formula; system; functional; remark; result
Al(N(CH3)2)3 adsorbed on Al-terminated D023-ZrAl3(110); -; r2SCAN+rVV10//rev-vdW-DF2; the same calculation in rev-vdW-DF2 missed its lab check on binding energies; "harmonic Gibbs free energy of adsorption at 10 Pa and 200 °C -1.51 eV; harmonic Gibbs free energy of adsorption at 10 Pa and 300 °C -1.19 eV; harmonic Gibbs free energy of adsorption at 10 Pa and 400 °C -0.88 eV"
SiFI3 adsorbed on silicon-terminated ZrSi2(021) (lattice axes c < a < b); -; r2SCAN+rVV10//rev-vdW-DF2; "the same calculation in rev-vdW-DF2 missed its lab check on binding energies; some starts fell apart, so it may be short-lived"; "harmonic Gibbs free energy of adsorption at 10 Pa and 200 °C 0.61 eV; harmonic Gibbs free energy of adsorption at 10 Pa and 300 °C 0.87 eV; harmonic Gibbs free energy of adsorption at 10 Pa and 400 °C 1.13 eV"
SiI4(ads) on CoSi2(110) with Co/Si termination; -; rev-vdW-DF2; this method missed its lab check on binding energies; "harmonic Gibbs free energy of adsorption at 10 Pa and 200 °C 0.04 eV; harmonic Gibbs free energy of adsorption at 10 Pa and 300 °C 0.29 eV; harmonic Gibbs free energy of adsorption at 10 Pa and 400 °C 0.55 eV"
AlClF2(ads) on RuAl(110) with Al/Ru termination; -; r2SCAN+rVV10//rev-vdW-DF2; "the same calculation in rev-vdW-DF2 missed its lab check on binding energies; some starts fell apart, so it may be short-lived; the slab's lower magnetic state isn't used"; "harmonic Gibbs free energy of adsorption at 10 Pa and 200 °C -0.98 eV; harmonic Gibbs free energy of adsorption at 10 Pa and 300 °C -0.73 eV; harmonic Gibbs free energy of adsorption at 10 Pa and 400 °C -0.47 eV"
CH3NCH2 surface species on a NiAl(100) slab with aluminum termination; -; optB88-vdW//rev-vdW-DF2; the same calculation in rev-vdW-DF2 missed its lab check on binding energies; "harmonic Gibbs free energy of adsorption at 10 Pa and 200 °C -1.40 eV; harmonic Gibbs free energy of adsorption at 10 Pa and 300 °C -1.12 eV; harmonic Gibbs free energy of adsorption at 10 Pa and 400 °C -0.84 eV"
Al(C2H5)2Cl adsorbed on Al/Ir-terminated IrAl(110); -; r2SCAN+rVV10//rev-vdW-DF2; the same calculation in rev-vdW-DF2 missed its lab check on binding energies; harmonic Gibbs free energy of adsorption at 10 Pa and 400 °C -0.36 eV
AlFI2 surface species on a Ni2Al3(10-11) slab with aluminum termination; -; r2SCAN+rVV10//rev-vdW-DF2; the same calculation in rev-vdW-DF2 missed its lab check on binding energies; "harmonic Gibbs free energy of adsorption at 10 Pa and 200 °C -1.55 eV; harmonic Gibbs free energy of adsorption at 10 Pa and 300 °C -1.29 eV; harmonic Gibbs free energy of adsorption at 10 Pa and 400 °C -1.03 eV"
CH3OH–MoSi2(110) adsorption system (tetragonal substrate, molybdenum/silicon surface termination); -; r2SCAN+rVV10//rev-vdW-DF2; the same calculation in rev-vdW-DF2 missed its lab check on binding energies; "harmonic Gibbs free energy of adsorption at 10 Pa and 200 °C 0.24 eV; harmonic Gibbs free energy of adsorption at 10 Pa and 300 °C 0.47 eV; harmonic Gibbs free energy of adsorption at 10 Pa and 400 °C 0.71 eV"
SiF2/Ir(100) adsorption system; -; RPBE//rev-vdW-DF2; the same calculation in rev-vdW-DF2 missed its lab check on binding energies; "harmonic Gibbs free energy of adsorption at 10 Pa and 200 °C -1.56 eV; harmonic Gibbs free energy of adsorption at 10 Pa and 300 °C -1.30 eV; harmonic Gibbs free energy of adsorption at 10 Pa and 400 °C -1.05 eV"
SiCl3F(ads) on Ti5Si3(0001) with Si/Ti termination; -; rev-vdW-DF2; "this method missed its lab check on binding energies; the program warned about an electronic state"; "harmonic Gibbs free energy of adsorption at 10 Pa and 200 °C -1.12 eV; harmonic Gibbs free energy of adsorption at 10 Pa and 300 °C -0.87 eV; harmonic Gibbs free energy of adsorption at 10 Pa and 400 °C -0.62 eV"
NO adsorbed on the Si-terminated HfSi(210) surface (b < c < a); -; optB88-vdW//rev-vdW-DF2; the same calculation in rev-vdW-DF2 missed its lab check on binding energies; "harmonic Gibbs free energy of adsorption at 10 Pa and 200 °C -2.11 eV; harmonic Gibbs free energy of adsorption at 10 Pa and 300 °C -1.85 eV; harmonic Gibbs free energy of adsorption at 10 Pa and 400 °C -1.59 eV"
adsorbed HCN on the Al/Cu-terminated (001) facet of the η2 phase of CuAl (lattice parameters a > c > b); -; RPBE//rev-vdW-DF2; the same calculation in rev-vdW-DF2 missed its lab check on binding energies; "harmonic Gibbs free energy of adsorption at 10 Pa and 200 °C 0.31 eV; harmonic Gibbs free energy of adsorption at 10 Pa and 300 °C 0.56 eV; harmonic Gibbs free energy of adsorption at 10 Pa and 400 °C 0.80 eV"
Al(CH3CH(CH2)CH3)2I adsorbed on Al/Cu-terminated θ-CuAl2(101); -; r2SCAN+rVV10//rev-vdW-DF2; "the same calculation in rev-vdW-DF2 missed its lab check on binding energies; some starts fell apart, so it may be short-lived"; "harmonic Gibbs free energy of adsorption at 10 Pa and 200 °C -0.27 eV; harmonic Gibbs free energy of adsorption at 10 Pa and 300 °C 0.02 eV; harmonic Gibbs free energy of adsorption at 10 Pa and 400 °C 0.31 eV"
AlH2(Me-amd) adsorbed on the Co(0001) surface; Me-amd: N,N'-dimethylacetamidinate; r2SCAN+rVV10//rev-vdW-DF2; the same calculation in rev-vdW-DF2 missed its lab check on binding energies; "harmonic Gibbs free energy of adsorption at 10 Pa and 200 °C -0.94 eV; harmonic Gibbs free energy of adsorption at 10 Pa and 300 °C -0.63 eV; harmonic Gibbs free energy of adsorption at 10 Pa and 400 °C -0.32 eV"
BH2OC(CF3)(CHC(CF3)(O)) on the (100) surface of rhodium; -; rev-vdW-DF2; "this method missed its lab check on binding energies; a lower, chelated state may have been missed; some starts fell apart, so it may be short-lived"; "harmonic Gibbs free energy of adsorption at 10 Pa and 200 °C -1.25 eV; harmonic Gibbs free energy of adsorption at 10 Pa and 300 °C -0.95 eV; harmonic Gibbs free energy of adsorption at 10 Pa and 400 °C -0.66 eV"